Simulation summary

compound, symmetry, system, method, result
Zr2PdCu, P4/mmm, +1% uniaxial strain along [110], BEEF-vdW, "density of states within about 0.2 eV of the Fermi level 1.145 states/eV per atom; mean Fermi velocity 3.215 10⁵ m/s; energy relative to the unstrained cell 0.395 meV/atom; uniaxial stress, positive in tension 0.842 GPa"
RhCo3Ag2, "Amm2, orthorhombic", -, r²SCAN+rVV10, density of states within about 0.2 eV of the Fermi level 0.621 states/eV per atom; spin polarisation near the Fermi level -48.53 %; largest spin moment on one atom 2.135 μB